| Crystal | Symmetry | Theory | Result |
|---|---|---|---|
| YScGa4 | No. 216 | DFT (r2SCAN) | electronic density of states at the Fermi level N(EF) 0.35 per eV per atom |
| D019 Mn3Ga | - | DFT (r2SCAN) | mean Bader effective charge QB of Mn 0.21 e; mean Bader effective charge QB of Ga -0.62 e |